r2SCAN with spin–orbit coupling run on hcp Ru (remark: not checked against measurements) finished: ballistic conductance per unit area across the (0001) plane = 1.66 ×10¹⁵ S/m², ballistic conductance per unit area across the (101̄0) plane = 1.41 ×10¹⁵ S/m², ballistic conductance per unit area across the (112̄0) plane = 1.46 ×10¹⁵ S/m², ballistic conductance per unit area across the (101̄1) plane = 1.61 ×10¹⁵ S/m², ⟨G/A⟩ in the ballistic limit, averaged over all plane normals = 1.61 ×10¹⁵ S/m²